| compound | space group | theory | remark | result |
|---|---|---|---|---|
| monoclinic Lu2Hf4O11 | Cm | r2SCAN | - | E_form -3.83 eV per atom |
| CaEuNH | R-3m | BEEF-vdW | the magnetic order is undecided | total magnetic moment per atom 1.75 μ_B/atom |